Computed values

[r2SCAN+rVV10] amorphous Si61La39 oxynitride with 30% N (remark: a learned potential made the glass): density (d) = 4.368 g/cm³, tensile modulus = 88.945 GPa, ⟨CN_cation⟩ = 5.141, mean bond length = 2.136 angstrom, formation energy per atom = -2.720 eV atom⁻¹